Calculated properties

At the the study of doping limits (r2SCAN+rVV10, against HSE06's band edges) level, NaYTe2 in R-3m shows an E_CBM − E_pin for n-type doping of -0.56 eV and a p-type pinning energy relative to the VBM of 0.01 eV.
At the the study of doping limits (r2SCAN, against HSE06's band edges) level, Cs2SiTe3 in C2/m shows an E_CBM − E_pin for n-type doping of -0.05 eV.
According to the study of doping limits (r2SCAN, against HSE06's band edges), wurtzite GaN has an E_CBM − E_pin for n-type doping of -1.29 eV and a p-type pinning energy relative to the VBM of 0.07 eV.